Simulation summary

We ran ωB97X-D3(BJ) on gaseous CF2ClI⁺ (doublet, cation of: chlorodifluoroiodomethane) and found that its F-C-I angle is 110 degrees.